Q: What does rev-vdW-DF2 give for atomic fluorine adsorbed on suspended monolayer 2H-MoS₂ subjected to 4% equibiaxial tension (remark: depends on the cell's size; not checked against measurements)?
A: The formation energy when neutral (from F2 gas) is -0.61 eV.

Q: What does r2SCAN+rVV10 give for complex of Ru_W and a nearby H adatom in unsupported monolayer 2H-WS₂ (remark: not checked against measurements)?
A: The formation energy when neutral (from hcp Ru, H2 gas and bcc W) is 3.10 eV.